Simulation summary

## formation of AlH(SiF2CH3)(CH3) from AlH(CH3)2 and SiF2 via gas-phase insertion
ωB97M-V//ωB97X-D3(BJ) results
298 K reaction enthalpy: -113.8 kJ/mol
ΔG_rxn (100 °C, 1 bar): -57.7 kJ/mol
ΔG_rxn (200 °C, 1 bar): -42.4 kJ/mol
ΔG_rxn (300 °C, 1 bar): -27.2 kJ/mol
ΔG_rxn (400 °C, 1 bar): -12.1 kJ/mol

## copper in No. 225, strained along the (110) plane normal, no lateral cell relaxation
r²SCAN results
remark: past the first instability in r2SCAN
ρv² of the slowest elastic wave at 15% elongation: -2.7 GPa
ρv² of the slowest elastic wave at 18% elongation: -5.3 GPa
ρv² of the slowest elastic wave at 27% elongation: -6.8 GPa

## gaseous FeBr(CO)4, name: bromotetracarbonyliron
B2GP-PLYP-D3(BJ)//ωB97X-D3(BJ) results
remark: not checked against measurements
vertical IP: 8.99 eV

## O at an interstitial site in amorphous In-Zn oxide (In:Zn = 1:1 at. ratio), site with a peroxide configuration at q = 0, O–Zn = 2.02 Å and O–In = 2.24 Å on one O, O–In = 2.19 and 2.32 Å on the other
r²SCAN results
remark: a learned potential made the glass; not checked against measurements, and a related check on crystals missed; a single hole may be bound too weakly; one site in one model; includes a lasting rearrangement of the glass
effective U parameter (correlation energy): -0.64 eV

## gas-phase ion-pair formation e⁻ + TiCpBr3 → TiBr3⁻ + Cp⁺ + e⁻
PBE0-D3(BJ)//ωB97X-D3(BJ) results
remark: not checked against measurements
thermodynamic energy threshold E_thr at 0 K: 9.13 eV

## methylated amorphous SiO2 (a model of SiOCH), with 2.8 Si-CH3 and 1.4 OH per nm², carrying the product of O-H* + MoCl5 → O-MoCl4* + HCl, H2 adsorbed, 1.45 nm² cell
rev-vdW-DF2//r²SCAN+rVV10 results
remark: not checked against measurements; one patch of a glass that a learned potential made; the reference surface relaxed to a lower form; the slab may have a lower form
adsorption energy of the intact molecule, negative when bound: -0.03 eV

## Li2ZnGe in P63/mmc, r2SCAN structure
r²SCAN results
ballistic conductance per unit area across the (0001) plane: 0.0634 ×10¹⁵ S/m²
ballistic conductance per unit area across the (10-10) plane: 0.178 ×10¹⁵ S/m²
ballistic conductance per unit area across the (11-20) plane: 0.178 ×10¹⁵ S/m²
ballistic conductance per unit area across the (10-11) plane: 0.166 ×10¹⁵ S/m²

## e + TaF3Cl → Cl + TaF3+ + 2e (dissociative ionization, gas phase)
B2GP-PLYP-D3(BJ)//ωB97X-D3(BJ) results
remark: not checked against measurements
thermodynamic energy threshold E_thr at 0 K: 12.32 eV

## (-111)-oriented monoclinic ZrO2 after surface hydroxylation (4.5 × 10¹⁴ OH/cm² in bridging sites), O atom (bonded to C, and to Zr of the surface; accepting an H bond from O) of intact adsorbed HCOOH, at a coverage of 0.75/nm²
PBEsol ΔSCF on r²SCAN+rVV10 geometries results
remark: not checked against measurements; at best metastable, as a reacted form is lower; a bond of the surface opens
O 1s BE shift (reference: O attached to C in HCOOH vapor): -3.11 eV

## a-InGaZnO4 cooled at a rate of 3 × 10¹² K/s, O atom (bonded to 1 In, 1 Ga and 1 Zn; 2.61 Å from the defect) at interstitial H (charge -1; as a hydroxyl; nearest metals Zn at 2.2 Å, In at 2.6 Å, Ga at 2.6 Å, In at 2.7 Å and In at 2.8 Å)
r²SCAN results
remark: not checked against measurements; a learned potential made the glass; metals trap two of the electrons, and in HSE06 such forms are almost never as stable as charge +1; includes a lasting rearrangement of the glass; without the cell's charged background, about 0.2 eV higher per unit of positive charge; with the core hole its sign may differ
ΔEB(O 1s, initial state) with respect to the pristine-film O average: -0.32 eV
initial-state chemical shift of the O 1s XPS binding energy from the same atom's defect-free value: 0.08 eV

## a-InGaZnO (In:Ga:Zn = 2:2:1), O atom (bonded to 1 Ga and 2 Zn at 1.86 to 2.02 Å), quenched, defect-free, sample ID 4
HSE06 on r²SCAN geometries results
remark: such values missed their lab check; a learned potential made the glass
C_Q(¹⁷O): 4.21 MHz

## 4H-SiC in P63mc, B on C's site, in its lowest form at each charge
HSE06 results
remark: not checked against measurements
relaxation volume for q = +1, EF at the VBM: 4.7 Å³
relaxation volume in charge state +1 with the Fermi level at the conduction band minimum: 5.0 Å³
biaxial strain coefficient of the formation energy ((001) plane, tensile strain positive) in charge state +1, Fermi energy at the valence-band maximum: -79 meV/%
slope of defect formation energy vs. tensile strain, uniaxial stress along [100], charge +1, Fermi level at the valence band edge: -31 meV/%

## β-Ga2O3(001) slab in vacuum (6 cation layers, bulk space group C2/m), 2×1 slab with H2O adsorbed on both sides, 4 per 37 Å² on each, indexed to a 12.2 × 3.0 × 5.8 Å cell
r²SCAN+rVV10 results
remark: not checked against measurements
mean cation–OH bond distance for 2-fold coordinated OH at the surface: 1.94 Å
avg. OH Bader charge (at the surface, bound to 2 cations): -0.66 e
average Bader charge of surface H2O not bonded to any cation: 0.00 e

## formation of Ge(OH)2(NH2)(SiH3) and SiH4 from NH3 and Ge(OH)2(SiH3)2 in aqueous solution, 1 M undissociated species in pure water, implicit solvent only
ωB97M-V/SMD//B3LYP-D4 results
remark: checked against only a few measurements
change in Gibbs energy on reaction at 25 °C: -13.7 kJ/mol
electronic reaction energy: -6.6 kJ/mol

## amorphous Al2O3 with 7.2 OH per nm², reaction WF6 → WF5* + F* at a full inhibitor layer of acetic acid (bound by AcOH + OH* → C2H3O2* + H2O; 5.4 per nm²), 1.11 nm² cell, gas at 10 Pa
transition-state theory on r²SCAN+rVV10 results
remark: not checked against measurements; from a constrained structure, not a true saddle; one patch of a glass that a learned potential made; the reference layer relaxed to a lower form; the slab has a lower form; with estimated vibrations
base-10 logarithm of the Arrhenius A factor for reaction from the adsorbed precursor state in s⁻¹ at 400 °C: 12.9
log10 k_fwd (k_fwd in s⁻¹, adsorbed reactant) at 400 °C: -0.8

## CrB-type ScSi in Cmcm, r2SCAN structure, axes c < a < b
HSE06 results
ballistic conductance per unit area across the (001) plane: 0.820 ×10¹⁵ S/m²
ballistic conductance per unit area across the (100) plane: 0.261 ×10¹⁵ S/m²
ballistic conductance per unit area across the (010) plane: 0.326 ×10¹⁵ S/m²
ballistic conductance per unit area across the (110) plane: 0.279 ×10¹⁵ S/m²
ballistic conductance per unit area across the (101) plane: 0.631 ×10¹⁵ S/m²
ballistic conductance per unit area across the (011) plane: 0.773 ×10¹⁵ S/m²

## cleavage of the Ga(SiH3)2–SiH3 bond in gas-phase Ga(SiH3)3
CCSD(T)//ωB97X-D3(BJ) results
remark: not checked against measurements
ΔE_diss(0 K): 2.84 eV

## CH2OH* dissociation to HCHO* + H* at the (111) surface of platinum
harmonic transition-state theory on optB88-vdW//rev-vdW-DF2 results
remark: the same calculation in rev-vdW-DF2 missed its lab check on barriers
lg(k_fwd/s⁻¹) at 200 °C: 5.0
lg(k_fwd/s⁻¹) at 300 °C: 6.2
lg(k_fwd/s⁻¹) at 400 °C: 7.0
log10 kb (s⁻¹ per site, unit coverages) at 300 °C: 10.0

## 5-atom Ta cluster on the Mo(110) surface, lowest-lying isomer found, unreacted with the support
r²SCAN+rVV10 results
remark: this method missed its lab check
Eb = [n E_adatom/slab − E_cluster/slab − (n − 1) E_slab]/n: 0.64 eV
E_detach (one atom to an isolated adatom): 0.61 eV
E/atom above the bulk metal: 0.59 eV
Eb/n relative to isolated gas-phase atoms (positive = bound): 7.72 eV
dissociation energy into adsorbed 3-atom and 2-atom clusters: 1.13 eV

## freestanding (111)-oriented film of cubic HfO2 (P-43m, 5 cation layers thick), at +3% biaxial strain, bare, held to its symmetry
r²SCAN+rVV10 results
remark: not checked against measurements; keeps its phase only while its symmetry is held; the k-mesh can miss a band edge
IE (positive polar face): 6.68 eV
ionization energy (IE) at the face with negative polarization charge: 6.63 eV
electron affinity (positive polarization face): 2.47 eV
electron affinity (negative polarization face): 2.42 eV
calculated Eg (counting any surface states): 4.21 eV

## gas-phase reaction In(OMe)3 → In(OMe)2 + OMe
a collision-limit estimate on r²SCAN-D4//PBE0-D3(BJ) results
remark: not checked against measurements
log10 of an upper bound on the high-pressure rate constant in s⁻¹ at 200 °C: -8.1
log10 of an upper bound on the high-pressure rate constant in s⁻¹ at 300 °C: -3.4
log10 of an upper bound on the high-pressure rate constant in s⁻¹ at 400 °C: -0.1

## one Y atom on free-standing monolayer 1H-WS2 with two neighbouring S vacancies in the upper face
HSE06+rVV10 on r²SCAN+rVV10 geometries results
remark: the same calculation in r2SCAN+rVV10 missed its lab check
E_bind at the most favourable binding site, free-atom reference, positive when bound: 5.78 eV
ETS − E_free atom for penetration through the sheet: 0.18 eV
energy at the most stable site relative to an adatom on the pristine sheet: -3.94 eV
relative energy of the pass-through transition state (zero: adatom on pristine sheet): 2.02 eV

## zinc-blende aluminium arsenide, As vacancy, charge state +1, free-carrier scattering neglected, defect concentration 1 × 10²⁰ cm⁻³, T = 300 K, RTA
r²SCAN + T-matrix and Boltzmann transport results
remark: this method missed its lab check on dopants that give free carriers; the defect's scattering is probably a little low; a lower structure may have been missed; this charge state may not be the stable one; rough, as an atom is too loosely held to be harmonic
phonon frequency f_50 at 50% of the accumulated κph: 2.4 THz
MFP below which phonons contribute 50% of the lattice thermal conductivity: 36 nm

## amorphous In-Ga-Zn oxide (In:Ga:Zn = 5:1:3), Ga atom (bonded to 5 O; 2.94 Å from the defect) at interstitial H (charge -1; as a hydroxyl; nearest metals Zn at 2.4 Å, In at 2.6 Å, Zn at 2.6 Å, In at 2.7 Å and Zn at 2.9 Å)
r²SCAN results
remark: such values missed their lab check; a learned potential made the glass; it may ionize in a larger cell; metals trap two of the electrons, and in HSE06 such forms are almost never as stable as charge +1; includes a lasting rearrangement of the glass
⁷¹Ga quadrupole coupling C_Q (eQV_zz/h): -5.6 MHz
asymmetry parameter of the nuclear quadrupole interaction: 0.67